Simulation summary

| compound | space group | system | theory | remark | result |
|---|---|---|---|---|---|
| monoclinic CuBr2 (copper(II) bromide) | C2/m | freestanding sheet, 4-layer stack | PBE+D3(BJ) | - | mean distance to the nearest neighbour 2.415 Å; height between the outermost atoms 20.67 Å; mean spacing of the layers 5.902 Å |
| Cs2Mg2Cl3I3 | Pm | - | MACE-MPA-0 (machine-learned potential) | - | formation energy -1.75 eV/atom |
| rhombohedral CuZn | R-3m | (11-20) face, film thickness 6.6 Å | DFT (PBEsol) | - | surface energy 1.55 J/m2 |
| monoclinic Au3CuSn4 | C2/m | (100) face, film thickness 5.4 Å | DFT (PBEsol) | - | surface energy 1.00 J/m2 |
| tetragonal HgK2O2 | I4/mmm | (100) face, film thickness 3.9 Å | PBE+D3(BJ) | - | electron affinity 0.91 eV |
| TaMo2 | Fmmm | - | r²SCAN+SOC | - | density of states within about 0.2 eV of the Fermi level 0.482 states/eV per atom; mean Fermi velocity 7.774 10⁵ m/s |
| Zr2CrB2 | P4/mbm | - | DFT (PBE) | not the ground state | density of states within about 0.4 eV of the Fermi level 0.694 states/eV per atom; spin polarisation near the Fermi level -36.20 %; largest spin moment on one atom 0.975 μB |
| rhombohedral CHfNTi | R3m | neutral hafnium vacancy (V_Hf), supercell size: 64 atoms | DFT (PBE) | - | mean outward shift of the defect site's first shell of neighbours 0.074 Å; largest shift of a host atom 0.100 Å |